Crystal; Symmetry; Method; Lowest frequency by r2SCAN with dispersion forces among the waves that double the primitive cell (negative if imaginary) [cm⁻¹]; Highest phonon at Γ without the LO shift by r2SCAN [cm⁻¹]; Lowest optical phonon at Γ (negative if imaginary) by r2SCAN [cm⁻¹]; Mean phonon frequency by r2SCAN [cm⁻¹]; Zero-point energy by r2SCAN [meV per atom]; Ratio of the lowest phonon gap's upper edge to its lower by r2SCAN with dispersion forces (1 if there is no gap)
orthorhombic RbLi2BO3; Pnma; r²SCAN+rVV10, harmonic; 47.3; 1321; 50; 463; 86.2; 1.07